Within HSE06, ordered Cs0.5Rb0.5In0.5Ga0.5O2 [I-4] is found to have a computed bandgap energy of 3.91 eV.

Within PBEsol, RbY2InS4 [P-6m2] (-1% (11-20) biaxial strain) is found to have a computed bandgap energy of 1.35 eV.

D022 VAl3 (-0.8% [100] uniaxial strain) was studied in PBEsol, where its computed bandgap energy equals 0.00 eV.

Experiment gives unstrained Sn (I41/amd) a band gap of 0 eV (a metal, no gap). Within HSE06, β-Sn [I41/amd] (+2% biaxial (110) strain at constant perpendicular cell length) is found to have a computed bandgap energy of 0.00 eV.